Simulation summary

We ran HSE on Mo2RuNi (P4/mmm) and found that its C13 is 207.7 GPa, its C33 is 462.4 GPa, its C44 is 175.5 GPa, its Poisson's ratio (Hill) is 0.301, its longitudinal acoustic velocity (polycrystalline average) is 6.600 km s⁻¹ and its transverse elastic wave velocity in the polycrystal is 3.521 km s⁻¹. When NbRuSi (P6̄m2) is calculated with HSE, the C13 is 110.8 GPa, the C33 is 433.0 GPa, the C44 is 79.22 GPa, the Poisson's ratio (Hill) is 0.322, the longitudinal acoustic velocity (polycrystalline average) is 6.737 km s⁻¹ and the transverse elastic wave velocity in the polycrystal is 3.454 km s⁻¹.